| formula | space group | theory | worst-axis ρ<sub>0λ</sub> [×10⁻¹⁶ Ω m²] |
|---|---|---|---|
| V2CoNi | P4/mmm | r²SCAN | 9.79 |